First-principles data

- (101)-oriented tetragonal Zr4AgZn surface (#123), 9.4 Å slab: BEEF-vdW work function φ 3.46 eV
- Sc3NiAu2 (P-3m1), (10-10) surface, 12.1 Å film: HSEsol work function φ 3.40 eV
- monoclinic TaMoS2Se2 (#10), ultrathin sheet, 1-layer: HSEsol (remark: doubtful) work function φ 6.08 eV
- (010)-oriented monoclinic BaCuSn surface (#12), 8.7 Å slab: r2SCAN+SOC work function φ 3.26 eV
- (100)-oriented tetragonal MgZrRh surface (#129), 13.0 Å slab: r²SCAN work function φ 3.88 eV
- (110)-oriented tetragonal HfTiMoPd surface (#99), 6.8 Å slab: r2SCAN+rVV10 work function φ 4.33 eV
- (010)-oriented monoclinic CoAl2Si2 surface (#12), 3.7 Å slab: HISS work function φ 4.66 eV
- YRhZn, slab model of the (10-10) surface, thickness t ≈ 12 Å (ordered-cell indices): GGA-PBEsol work function φ 3.17 eV